Calculated properties

We ran DFT-PBEsol on a neutral Nb vacancy in YNbO4 (P21) (24-atom cell, from the pure elements) and found that its formation enthalpy is 14.83 eV.

We ran PET-OMAD-S (machine-learned potential) on a neutral vacancy on the Ge sublattice (next to 4 Ge) in Ge5Si (Cm) (biaxially strained by +1% in the (001) plane, supercell of 30 atoms, silicon-rich) and found that its formation enthalpy is 2.51 eV.

We ran RPBE on neutral interstitial Sn in Sn2Co (I4/mcm) (24-site supercell, μ_Sn at the Sn-rich limit) (remark: doubtful: it includes the strain energy of another functional's geometry) and found that its formation enthalpy is 7.64 eV.

When a neutral vacancy on the O sublattice (site 3 of 3) in Al2O3 (R3m) (35-site supercell, μ_Al at the Al-rich limit) is calculated with RPBE (remark: doubtful: it includes the strain energy of another functional's geometry), the formation enthalpy is 1.63 eV.

We ran DFT (LDA) on a neutral vacancy on the As sublattice in Al2PAs (Cm) (-3.6% biaxial strain in the (11-20) plane (cubic {110}), 36-atom supercell, referenced to the pure elements) (remark: doubtful: it includes the strain energy of another functional's geometry) and found that its formation enthalpy is 3.42 eV.

When neutral interstitial Zn in Zn2CdMg2O5 (R3m) (30-atom host supercell, chemical potentials taken from the elemental phases) is calculated with DFT-PBE, the formation enthalpy is 2.62 eV.

We ran PET-OMat-S+D3(BJ) (machine-learned potential) on a neutral vacancy on the Te sublattice (next to 4 Bi, 1 In and 1 Sb) in a sheet of InBi2SbTe6 (20-atom host supercell, chemical potentials taken from the elemental phases) and found that its formation enthalpy is 1.78 eV.

When a neutral In vacancy (site 1 of 4) in In4AlP5 (Cm) (30-atom cell, from the pure elements) is calculated with DFT-PBEsol, the formation enthalpy is 4.36 eV.

We ran PET-OMat-S (machine-learned potential) on a neutral Zr antisite on the W site in W2Zr3Si3 (P63/mcm) (32-atom host supercell, chemical potentials taken from the elemental phases) and found that its formation enthalpy is -0.60 eV.

When a neutral vacancy on the As sublattice (site 1 of 2) in Al4As2SbP (R3m) (32-atom host supercell, chemical potentials taken from the elemental phases) is calculated with DFT-PBE (remark: doubtful: it includes the strain energy of another functional's geometry), the formation enthalpy is 3.40 eV.

When a neutral N vacancy (next to 3 Hf and 3 Nb) in Hf2Zr2NbN5 (R3m) (40-atom cell, from the pure elements) is calculated with DFT-PBE (remark: doubtful), the formation enthalpy is 2.07 eV.

We ran PET-MAD-S 1.6 (machine-learned potential) on a neutral vacancy on the Ti sublattice (site 3 of 4) in Ti7ZrN4 (Amm2) (24-atom host supercell, chemical potentials taken from the elemental phases) and found that its formation enthalpy is 3.51 eV.

When a neutral Ge vacancy (site 5 of 9) in Ge9Si7 (Pm) (32-atom cell, Ge-rich) is calculated with DFT-r2SCAN (remark: doubtful: it includes the strain energy of another functional's geometry), the formation enthalpy is 2.73 eV.

When a neutral Ni vacancy in L12 Ni3Pt (Pm-3m) (32-atom cell, Pt-rich) is calculated with DFT-PBE, the formation enthalpy is 1.23 eV.

When neutral O in an interstitial position in W2NbTaSe8 (Pmm2) (24-atom host supercell, chemical potentials taken from the elemental phases) is calculated with PBE+D3(BJ), the formation enthalpy is -1.08 eV.

We ran DFT-PBEsol on a neutral Si antisite on the vanadium site in A15 V3Si (32-site supercell, μ_Si at the Si-rich limit) and found that its formation enthalpy is -0.91 eV.

When a neutral vacancy on the C sublattice (next to 2 Nb and 4 Ta) in NbTa3C3Si (Immm) (32-atom host supercell, chemical potentials taken from the elemental phases) is calculated with DFT-PBE, the formation enthalpy is 0.51 eV.

When a neutral S antisite on the Mo site in MoWS2Se2 (P-6m2) (24-atom host supercell, chemical potentials taken from the elemental phases) is calculated with PBE+D3(BJ), the formation enthalpy is 5.03 eV.

When a neutral Mg antisite on the Li site (site 1 of 5) in Li4Mg2SiSn (Cmm2) (32-atom host supercell, chemical potentials taken from the elemental phases) is calculated with DFT-PBEsol, the formation enthalpy is 0.86 eV.

We ran DFT-r2SCAN on a neutral Si antisite on the Ru site in Ru2LaSi2 (I4/mmm) (25-atom host supercell, chemical potentials taken from the elemental phases) (remark: doubtful: it includes the strain energy of another functional's geometry) and found that its formation enthalpy is 2.11 eV.

When a neutral vacancy on the B sublattice in AlBNP (P3m1) (36-atom host supercell, chemical potentials taken from the elemental phases) is calculated with DFT-r2SCAN (remark: doubtful: it includes the strain energy of another functional's geometry), the formation enthalpy is 3.83 eV.

When a neutral Se-on-Te antisite in a sheet of Ga2TeSe (36-atom cell, from the pure elements) is calculated with DFT (LDA) (remark: doubtful: it includes the strain energy of another functional's geometry), the formation enthalpy is -0.46 eV.

We ran DFT-PBEsol on a neutral vacancy on the O sublattice (next to 1 Hf and 1 Zr) in ZrHf3O8 (I-42m) (24-atom host supercell, chemical potentials taken from the elemental phases) (remark: doubtful: it includes the strain energy of another functional's geometry) and found that its formation enthalpy is 6.23 eV.

We ran revPBE+D3(BJ) on a neutral vacancy on the Ag sublattice in Cu3AgO2 (R-3m) (24-atom host supercell, chemical potentials taken from the elemental phases) (remark: doubtful: it includes the strain energy of another functional's geometry) and found that its formation enthalpy is 0.71 eV.

When a neutral vacancy on the Ni sublattice in NiS (P-3m1) (36-site supercell, μ_S at the S-rich limit) is calculated with DFT-PBE, the formation enthalpy is -0.48 eV.

When a neutral vacancy on the Zr sublattice in TiZrN (Cmmm) (24-atom host supercell, chemical potentials taken from the elemental phases) is calculated with PET-MAD-S 1.6 (machine-learned potential), the formation enthalpy is 3.88 eV.

We ran SevenNet-l3i5 (machine-learned potential) on a neutral vacancy on the Te sublattice (site 2 of 3) in Sb2Te3 (Pnma) (40-site supercell, μ_Sb at the Sb-rich limit) (remark: doubtful: it includes the strain energy of another functional's geometry) and found that its formation enthalpy is 0.55 eV.

We ran DFT-PBEsol on a neutral vacancy on the Hf sublattice in Ta3Hf2C5 (Immm) (30-atom host supercell, chemical potentials taken from the elemental phases) and found that its formation enthalpy is 6.62 eV.

When a neutral vacancy on the In sublattice (site 1 of 6) in GaIn6As7 (P1) (28-atom host supercell, chemical potentials taken from the elemental phases) is calculated with DFT-PBE (remark: doubtful: it includes the strain energy of another functional's geometry), the formation enthalpy is 2.64 eV.

When a neutral Ta antisite on the Zr site in ZrTa2HfSi4 (Pmm2) (32-atom host supercell, chemical potentials taken from the elemental phases) is calculated with WC (remark: doubtful: it includes the strain energy of another functional's geometry), the formation enthalpy is 0.35 eV.

When a neutral vacancy on the Te sublattice in a sheet of GaTe (36-site supercell, μ_Te at the Te-rich limit) is calculated with DFT-PBE, the formation enthalpy is 2.47 eV.

We ran PBE+D3(BJ) on a neutral S antisite on the Mo site in 2H-MoS2 (P63/mmc) (biaxially strained by +1% in the (0001) plane, supercell of 24 atoms, molybdenum-rich) and found that its formation enthalpy is 7.23 eV.